According to our DFT code (r2SCAN), SnO with Na impurities at 10^19.05 cm⁻³, grown at 545 °C under conditions corresponding to 1 on a scale from anion-poor (0) to anion-rich (1) has a base-10 logarithm of the hole concentration per cm³ of 19.41, an acceptor level EA of 0.0606 eV, a compensating charge density (log10 of the value in cm⁻³) of 12.16 and a supersaturation expressed as a chemical potential difference of -0.203 eV. According to PBE barriers and bonds in kinetic Monte Carlo, Cu on Pd(100), at 300 K and 0.02 ML/s has a log10 of the number of islands per cm² of 13.29 and a bare seed fraction at 1 ML of 0.440 %. At the BEEF-vdW level, AlCo2Ge2 (P-3m1) shows a V/N of 13.9 Å³ per atom. At the VASP (PBE+U) level, Ag(100)|ZnO|NiO at −1.2% strain shows an E_vac − EF of 3.99 eV, a ΔE_ord of 47.7 meV, a stress in the film of -2.47 N/m and a work of separation per unit area of 0.292 J m⁻².